Computed values

With PBEsol, we obtain for RbZrBr3 [P63/mmc] a formation energy of -1.5 eV/atom.
With vdW-DF-C09, we obtain for VHgC4N4S4 [I-4, No. 82] (remark: doubtful: it includes the strain energy of another functional's geometry) a formation energy of 0.1 eV/atom.
With HSE06, we obtain for SrS3 [P-421m] a formation energy of -1.1 eV/atom.
Calculations on the hafnium zirconium selenide Hf3ZrSe8 [R-3m, No. 166] with rev-vdW-DF2 yield a formation energy of -1.3 eV/atom.
Calculations on OsBaSbO6 [P312, No. 149] with PBEsol yield a formation energy of -1.7 eV/atom.
Calculations on TiSr3SiO7 [I4mm, No. 107] with MACE-MPA-0+D3(BJ) (machine-learned potential) yield a formation energy of -3.2 eV/atom.
Calculations on Bi3PTe6 [R3m] with rev-vdW-DF2 yield a formation energy of -0.1 eV/atom.
Calculations on C13H10N4Te5 [C2] with rVV10 yield a formation energy of 0.1 eV/atom.
Calculations on MnCr intermetallic [P4/nmm, No. 129] with BEEF-vdW yield a formation energy of 0.1 eV/atom.
Calculations on the hafnium nickel germanide HfNiGe [P4/nmm, No. 129] with MACE-MPA-0 (machine-learned potential) yield a formation energy of -0.7 eV/atom.
Calculations on the barium cadmium antimonide BaCdSb2 [P4/nmm, No. 129] with PBEsol yield a formation energy of -0.6 eV/atom.
Calculations on Mo4Ag3 [Fmmm] with MACE-MPA-0 (machine-learned potential) yield a formation energy of 0.4 eV/atom.
Calculations on SnMg2S2Te [P3m1, No. 156] with SevenNet-0 (machine-learned potential) yield a formation energy of -0.9 eV/atom.
With rVV10, we obtain for C12H14Cl2P2O8 [P-1, No. 2] a formation energy of -0.1 eV/atom.
With PBEsol, we obtain for TiPt [P4/nmm] a formation energy of -0.8 eV/atom.
With MACE-MPA-0 (machine-learned potential), we obtain for the magnesium tin selenide Mg4SnSe5 [R-3m, No. 166] a formation energy of -1.1 eV/atom.
With TM, we obtain for CaIn2S4 [R3m] (remark: doubtful: it includes the strain energy of another functional's geometry) a formation energy of -0.9 eV/atom.
Calculations on La4Ru4AlGa intermetallic [C2, No. 5] with HSE06 yield a formation energy of -0.5 eV/atom.
Calculations on Mg3S2Se [Cm, No. 8] with LDA yield a formation energy of -1.4 eV/atom.
With r2SCAN, we obtain for CdAg2GeSSe3 [Amm2, No. 38] a formation energy of -0.4 eV/atom.
Calculations on RuCu8 intermetallic [I4/mmm, No. 139] with PET-OMat-S (machine-learned potential) yield a formation energy of 0.1 eV/atom.
Calculations on TeAsCl [P3m1, No. 156] with rev-vdW-DF2 yield a formation energy of -0.4 eV/atom.
With PBEsol, we obtain for GaHgSbTe [R3m, No. 160] a formation energy of -0.1 eV/atom.
Calculations on the hafnium nickel silicide HfNiSi3 [Cmmm, No. 65] with r2SCAN+rVV10 yield a formation energy of -0.6 eV/atom.